* Cl₂ on hydroxylated w-ZnO(0001) with 5.6 bridge-bonded OH per nm², associative (non-dissociative) adsorption at 0.92 nm⁻²: r2SCAN+rVV10 (remark: partly dissociated, with a bond stretched by over 18%; the slab has an unscreened polarization field; at best metastable, as a reacted form is lower in r2SCAN+rVV10; a bond of the surface opens) net atoms-in-molecules (Bader) charge on the adsorbate -0.42 e, change in vacuum level on adsorption 0.74 eV